{"compound": "Sc3Ir3Ge2Si", "space_group": "P31m", "system": "neutral vacancy on the Ge sublattice, 27-atom cell", "method": "optB88-vdW", "average DOS within approximately ±0.4 eV of the Fermi level [states/eV per atom]": 0.481}